First-principles data

a Si vacancy near the interface of SiO2 on the polar faces of 4H-SiC, 6.4 Å into the 4H-SiC from interface 2, the C face, (000-1), of 4H-SiC against SiO2, at a site bonded to 4 C; DFT (r2SCAN) (remark: one site in one model; a metastable level in HSE06; the defect moves or rebonds away from this site; a broken-symmetry spin state; the same calculation in HSE06 missed its lab check); (+1/0) charge transition level above the VBM of 4H-SiC: 1.72 eV; (0/-1) charge transition level above the VBM of 4H-SiC: 1.17 eV